Q: What does r2SCAN give for the (110) Ba4CaAg surface (P4/mmm) (slab thickness = 11.6 Å)?
A: The work function is 2.29 eV.

Q: What does LDA give for the neutral Zn vacancy (site 3 of 5) in Mg3Zn5S8 (P3m1) (48-atom cell, μi = μi(pure element)) (remark: doubtful: it includes the strain energy of another functional's geometry)?
A: The formation energy is 4.53 eV.

Q: What does PBEsol give for the (110) aluminum surface (I4/mmm) (slab thickness = 10.0 Å)?
A: The distance between the film's outermost nuclei is 8.160 Å.

Q: What does PBEsol give for LaCo4Al (P-6m2)?
A: The density of states within about 0.4 eV of the Fermi level is 1.179 states/eV per atom, the spin polarisation near the Fermi level is -54.46 % and the largest spin moment on one atom is 1.418 μB.